Simulation summary

With HSE06, we obtain for vanadium diantimonide (VSb2) [I4/mcm, no. 140] (-3% (110) biaxial strain, out-of-plane dimension fixed) a mean density of states in a window of roughly ±0.2 eV centred on EF of 0.417 states/eV per atom, a strain energy per atom of 35.24 meV/atom and an average in-plane stress (tensile positive) of -10.44 GPa. With rSCAN, we obtain for Zr2V3Ir [R-3m, no. 166] a mean density of states in a window of roughly ±0.2 eV centred on EF of 0.560 states/eV per atom. Calculations on TaNbC2 [I41/amd] with PBEsol yield a mean density of states in a window of roughly ±0.2 eV centred on EF of 0.339 states/eV per atom, a G_Hill of 230.7 GPa, a VRH-averaged elastic modulus E of 562.4 GPa, an elastic stiffness constant C11 of 769.1 GPa, an elastic stiffness constant C12 of 109.1 GPa and an elastic stiffness constant C13 of 121.2 GPa. With rMS-RPBEl, we obtain for Zr5Co [P4/mmm, no. 123] (shear strain of +3% between the [100] and [001] directions) a mean density of states in a window of roughly ±0.2 eV centred on EF of 1.122 states/eV per atom.